Within harmonic transition-state theory on RPBE//rev-vdW-DF2, CHCCH* → CHC* + CH* on Hf/N-terminated HfN(100) (remark: the saddle is mainly another motion than the bond's breaking) is found to have a 200 °C forward rate constant, log10(k/s⁻¹) of -12.7, a 300 °C forward rate constant, log10(k/s⁻¹) of -8.2, a 400 °C forward rate constant, log10(k/s⁻¹) of -5.0 and a log10 of the reverse rate coefficient in s⁻¹ per surface site at 300 °C, for unit coverages of the reacting species of 5.4.